r²SCAN+rVV10 run on wurtzite AlN co-doped with 25% Mg and 25% Zr on the cation sublattice, with the dopants filling adjacent basal planes one after another, homogeneous ferroelectric switching via the layered hexagonal (h-BN-like) state, Al24Mg12Zr12N48 supercell, zero external stress finished: average anion displacement during polarization switching, measured against the cations = 1.246 Å, effective charge of an anion over its travel = -2.86 e
r²SCAN+rVV10 run on polar Pca2₁ phase of ZrO2 with 12.5 cat.% Sc and compensating vacancies on 3.12% of O sites, Zr28Sc4O62 SQS (one configuration), (111) film strained biaxially by 0%, collective polarization reversal, o-t-o path (remark: the polar phase is strongly distorted) finished: average anion displacement during polarization switching, measured against the cations = 0.435 Å, effective charge of an anion over its travel = -1.98 e
r²SCAN+rVV10 run on GaN (wurtzite), In content 8.33% of cation sites, biaxially strained (+2%) (0001) film, single Ga44In4N48 SQS, coherent polarization reversal through the layered hexagonal phase finished: average anion displacement during polarization switching, measured against the cations = 1.218 Å, effective charge of an anion over its travel = -3.04 e
r²SCAN+rVV10 run on (Li, Si)-codoped w-GaN with Li on 4.17% and Si on 8.33% of cation sites, zero external stress, single Ga42Si4Li2N48 SQS cell, concerted ferroelectric switching via layered hexagonal geometry finished: average anion displacement during polarization switching, measured against the cations = 1.265 Å, effective charge of an anion over its travel = -2.97 e
r²SCAN+rVV10 run on (Zn, Zr)-codoped w-GaN with Zn on 16.7% and Zr on 16.7% of cation sites, biaxially strained (+2%) (0001) film, single Ga32Zn8Zr8N48 SQS, coherent polarization reversal through the layered hexagonal phase finished: average anion displacement during polarization switching, measured against the cations = 1.122 Å, effective charge of an anion over its travel = -3.06 e
r²SCAN+rVV10 run on Pca2₁ HfO2 with Mg on 3.12% and Nb on 6.25% of the cation sites, stress-free, one SQS (Hf29Nb2MgO64), homogeneous switching, polar layers become spacers and spacers become polar finished: average anion displacement during polarization switching, measured against the cations = 0.566 Å, effective charge of an anion over its travel = -1.97 e
r²SCAN+rVV10 run on ZnO (wurtzite), Ca content 8.33% of cation sites, biaxially strained (0%) (0001) film, single Zn44Ca4O48 SQS, coherent polarization reversal through the layered hexagonal phase finished: average anion displacement during polarization switching, measured against the cations = 1.214 Å, effective charge of an anion over its travel = -2.00 e
r²SCAN+rVV10 run on Pca2₁ ZrO2 with Y on 6.25% and V on 6.25% of the cation sites, zero external stress, single Zr28Y2V2O64 SQS cell, concerted ferroelectric switching by O migration across the cation layers via Pbcm finished: average anion displacement during polarization switching, measured against the cations = 0.841 Å, effective charge of an anion over its travel = -2.03 e